Computed values

Calculations on Cu$_{3}$ZnO$_{4}$ (Pmm2) with SevenNet-l3i5 (machine-learned potential) yield a volume of 11.2 Å³/atom.